formula	symmetry	theory	result
V8Ni7Rh	Imm2	r2SCAN	D_calc 7.963 g cm⁻³; average nearest-neighbor distance ⟨d_NN⟩ 2.471 Å; unit-cell parameter a 6.016 Å; lattice constant b 10.27 Å; cell parameter along the c axis 6.222 Å; average bond length from Rh to its 13 closest atoms 2.655 Å
Al3GaPAs2Sb	P1	HSE06	D_calc 3.975 g cm⁻³; average nearest-neighbor distance ⟨d_NN⟩ 2.444 Å; unit-cell parameter a 5.745 Å; lattice constant b 5.745 Å; cell parameter along the c axis 7.027 Å; average bond length from Ga to its 4 closest atoms 2.491 Å
HfZr7O4	Cm	r2SCAN	D_calc 7.715 g cm⁻³; average nearest-neighbor distance ⟨d_NN⟩ 2.279 Å; unit-cell parameter a 10.31 Å; lattice constant b 6.415 Å; cell parameter along the c axis 7.701 Å; cell angle beta (conventional cell) 131.8 °
Sc3Ti3Zn7	R3m	PBEsol	D_calc 5.825 g cm⁻³; average nearest-neighbor distance ⟨d_NN⟩ 2.654 Å; unit-cell parameter a 5.075 Å; cell parameter along the c axis 28.23 Å; average bond length from Sc to its 14 closest atoms 3.018 Å; average bond length from Ti to its 14 closest atoms 3.007 Å
Y2LuAu5	Amm2	PBEsol	D_calc 13.14 g cm⁻³; average nearest-neighbor distance ⟨d_NN⟩ 2.889 Å; unit-cell parameter a 3.691 Å; lattice constant b 12.41 Å; cell parameter along the c axis 7.382 Å; average bond length from Y to its 8 closest atoms 3.018 Å
Li2Cu6ZrTiTe8	F-43m	r2SCAN	D_calc 5.590 g cm⁻³; average nearest-neighbor distance ⟨d_NN⟩ 2.628 Å; unit-cell parameter a 12.27 Å; average bond length from Ti to its 4 closest atoms 2.603 Å; average bond length from Zr to its 4 closest atoms 2.694 Å
HfTa5Ir10	P2/m	r2SCAN	D_calc 19.97 g cm⁻³; average nearest-neighbor distance ⟨d_NN⟩ 2.696 Å; unit-cell parameter a 5.613 Å; lattice constant b 3.979 Å; cell parameter along the c axis 11.19 Å; cell angle beta (conventional cell) 90.54 °
MnFeZnAl	Pmmm	r2SCAN	D_calc 6.421 g cm⁻³; average nearest-neighbor distance ⟨d_NN⟩ 2.626 Å; average bond length from Fe to its 12 closest atoms 2.649 Å; average bond length from Mn to its 12 closest atoms 2.649 Å
V12Cr2FeRu	I4/mmm	r2SCAN	D_calc 7.144 g cm⁻³; average nearest-neighbor distance ⟨d_NN⟩ 2.526 Å; unit-cell parameter a 5.870 Å; cell parameter along the c axis 11.77 Å; average bond length from Ru to its 8 closest atoms 2.568 Å; average bond length from Fe to its 8 closest atoms 2.529 Å
KTlInF7	Amm2	HSE06	D_calc 5.110 g cm⁻³; average nearest-neighbor distance ⟨d_NN⟩ 2.223 Å; unit-cell parameter a 4.234 Å; lattice constant b 6.806 Å; cell parameter along the c axis 11.08 Å; average bond length from Tl to its 7 closest atoms 2.201 Å
Sc2Zr2SeS5	Pm	r2SCAN	D_calc 3.803 g cm⁻³; average nearest-neighbor distance ⟨d_NN⟩ 2.600 Å; unit-cell parameter a 6.363 Å; lattice constant b 6.299 Å; cell parameter along the c axis 6.413 Å; cell angle beta (conventional cell) 119.7 °
K3RbCd2Cl4Br4	Amm2	HSE06	D_calc 3.206 g cm⁻³; average nearest-neighbor distance ⟨d_NN⟩ 2.862 Å; unit-cell parameter a 7.442 Å; lattice constant b 7.441 Å; cell parameter along the c axis 16.63 Å; average bond length from Rb to its 9 closest atoms 3.594 Å